| Crystal | Case | Theory | Remark | Built-in voltage (top electron barrier minus bottom, at zero displacement field) [V] |
|---|---|---|---|---|
| short-circuited CoSi$_2$(001)/Hf$_{0.5}$Zr$_{0.5}$O$_2$(001)/CoSi$_2$(001) capacitor with a ferroelectric Pca2_1 film and Si-terminated electrodes | 8 cation planes thick, ordered alloy, fluorite-type CoSi2 strained to fit the film, abrupt single-domain model, polarization counted from cubic fluorite, with 1/2 O added and 1/2 H added for each outermost cation at its top interface | r2SCAN+rVV10 | not checked against measurements; the electrode is strained by up to 5.1%; an electrode reconstructed; electrons in the film probably pin an interface's barrier; such voltages were far off in lab checks, mostly with the wrong sign | -0.11 |
| Ru/o-HfO$_2$/Ru stack in short circuit ((111)-oriented Pca2_1 film, (0001)-oriented metal) | 6 cation planes thick, hcp Ru strained to fit the film, abrupt single-domain model, polarization counted from cubic fluorite, with 1/2 N added for each outermost cation at its top interface | TASK on r2SCAN+rVV10 geometries | not checked against measurements; such voltages were far off in lab checks, mostly with the wrong sign | 0.28 |
| a shorted capacitor of tetragonal (P4mm) PbZr0.5Ti0.5O3 (001) between Rh-ended RhAl(001) electrodes | 16 cation planes thick, ending in (Zr,Ti)O2 below and PbO above, ordered alloy, CsCl-type RhAl strained to fit the film, abrupt single-domain model | PBEsol on r2SCAN+rVV10 geometries | not checked against measurements; the electrode is strained by up to 5.2%; a band edge is near the Fermi level in r2SCAN+rVV10, so carriers may spill into the film; such voltages were far off in lab checks, mostly with the wrong sign | 0.61 |
| W/o-ZrO$_2$/W stack in short circuit ((001)-oriented Pca2_1 film, (110)-oriented metal) | 8 cation planes thick, bcc W strained to fit the film, abrupt single-domain model, polarization counted from cubic fluorite, with 1/2 O added for each outermost cation at its top interface | RPBE on r2SCAN+rVV10 geometries | not checked against measurements; such voltages were far off in lab checks, mostly with the wrong sign | -0.31 |
| Ru/o-Hf$_{0.5}$Zr$_{0.5}$O$_2$/Ru stack in short circuit ((111)-oriented Pca2_1 film, (0001)-oriented metal) | 6 cation planes thick, ordered alloy, hcp Ru strained to fit the film, abrupt single-domain model, polarization counted from cubic fluorite, with Mo in place of all the outermost cations and 1 O added for each outermost cation at its top interface | r2SCAN+rVV10 | not checked against measurements; rough, as the potential in the film isn't linear; such voltages were far off in lab checks, mostly with the wrong sign | 0.37 |
| Mo/o-HfO$_2$/Mo stack in short circuit ((001)-oriented Pca2_1 film, (110)-oriented metal) | 8 cation planes thick, bcc Mo strained to fit the film, abrupt single-domain model, polarization counted from cubic fluorite, with 1/2 O removed and 1/2 N added for each outermost cation at its top interface | r2SCAN+rVV10 | not checked against measurements; such voltages were far off in lab checks, mostly with the wrong sign | -0.29 |
| short-circuited RuAl(110)/Hf$_{0.5}$Zr$_{0.5}$O$_2$(001)/RuAl(110) capacitor with a ferroelectric Pca2_1 film | 8 cation planes thick, ordered alloy, CsCl-type RuAl strained to fit the film, abrupt single-domain model, polarization counted from cubic fluorite, with 1/2 F added for each outermost cation at its top interface | TASK on r2SCAN+rVV10 geometries | not checked against measurements; such voltages were far off in lab checks, mostly with the wrong sign | 0.11 |
| W/o-Hf$_{0.5}$Zr$_{0.5}$O$_2$/W stack in short circuit ((001)-oriented Pca2_1 film, (110)-oriented metal) | 8 cation planes thick, ordered alloy, bcc W strained to fit the film, single domain, polarization counted from cubic fluorite, with Ga in place of all the outermost cations and 1/2 O removed for each outermost cation at its top interface | RPBE on r2SCAN+rVV10 geometries | not checked against measurements; an interface reacted; such voltages were far off in lab checks, mostly with the wrong sign | 0.61 |
| shorted capacitor of wurtzite Al0.67Sc0.33N (0001) on Al(111) and under Ru(0001) | 8 cation planes thick, ordered alloy with zigzag chains of the rarer cation, fcc Al and hcp Ru strained to fit the film, abrupt single-domain model | LDA on r2SCAN+rVV10 geometries | not checked against measurements; an electrode reconstructed; such voltages were far off in lab checks, mostly with the wrong sign | 0.50 |
| short-circuited capacitor of tetragonal P4mm PbZr$_{0.5}$Ti$_{0.5}$O$_3$(001) with TiC(001) electrodes | 16 cation planes thick, ending in (Zr,Ti)O2 below and PbO above, ordered alloy, rock-salt TiC strained to fit the film, abrupt single-domain model | LDA on r2SCAN+rVV10 geometries | not checked against measurements; the electrode is strained by up to 7.7%; carriers spilled into the film in r2SCAN+rVV10, so barriers and fields reflect a pinned band edge, not the interface; such voltages were far off in lab checks, mostly with the wrong sign | 0.28 |
| short-circuited capacitor of tetragonal P4mm BaTiO$_3$(001) with VN(001) electrodes | 16 cation planes, TiO$_2$-terminated bottom and BaO-terminated top, rock-salt VN electrodes strained to the film, abrupt single-domain model | RPBE on r2SCAN+rVV10 geometries | not checked against measurements; carriers spilled into the film in r2SCAN+rVV10, so barriers and fields reflect a pinned band edge, not the interface; such voltages were far off in lab checks, mostly with the wrong sign | -0.11 |
| orthorhombic (Pca2_1) Hf$_{0.5}$Zr$_{0.5}$O$_2$(001) ferroelectric capacitor with Ti-terminated TiN(111) electrodes at zero bias | 8 cation planes thick, ordered alloy, rock-salt TiN strained to fit the film, abrupt single-domain model, polarization counted from cubic fluorite, with W in place of the metal of the electrode's first plane at its top interface | r2SCAN+rVV10 | not checked against measurements; such voltages were far off in lab checks, mostly with the wrong sign | 0.81 |
| a shorted capacitor of wurtzite Al0.67Sc0.33N (0001) between Mo(110) electrodes | 8 cation planes thick, ordered alloy with zigzag chains of the rarer cation, bcc Mo strained to fit the film, abrupt single-domain model, with Al in place of the metal of the electrode's first plane at its top interface | LDA on r2SCAN+rVV10 geometries | not checked against measurements; an electrode reconstructed; such voltages were far off in lab checks, mostly with the wrong sign | -0.22 |
| a shorted capacitor of polar (Pca21) Hf0.5Zr0.5O2 (001) on Ti-ended TiN(111) and under Ta-ended TaN(111) | 8 cation planes thick, ordered alloy, rock-salt TiN and rock-salt TaN strained to fit the film, abrupt single-domain model, polarization counted from cubic fluorite | PBEsol on r2SCAN+rVV10 geometries | not checked against measurements; an electrode reconstructed; such voltages were far off in lab checks, mostly with the wrong sign | 0.62 |
| shorted PbZr$_{0.5}$Ti$_{0.5}$O$_3$-based FeCAP (P4mm phase, (001) orientation) with Al(001) electrodes | 16 cation planes thick, ending in (Zr,Ti)O2 below and PbO above, ordered alloy, fcc Al strained to fit the film, abrupt single-domain model | RPBE on r2SCAN+rVV10 geometries | not checked against measurements; an electrode reconstructed; carriers spilled into the film in r2SCAN+rVV10, so barriers and fields reflect a pinned band edge, not the interface; such voltages were far off in lab checks, mostly with the wrong sign | 0.72 |
| short-circuited TiN(111)/Al$_{0.67}$Sc$_{0.33}$N(0001)/TiN(111) capacitor with a wurtzite film and Ti-terminated electrodes | 8 cation planes thick, ordered alloy with zigzag chains of the rarer cation, rock-salt TiN strained to fit the film, abrupt single-domain model, with Pt in place of the metal of the electrode's first plane at its top interface | RPBE on r2SCAN+rVV10 geometries | not checked against measurements; the electrode is strained by up to 5.6%; an electrode reconstructed; such voltages were far off in lab checks, mostly with the wrong sign | 0.70 |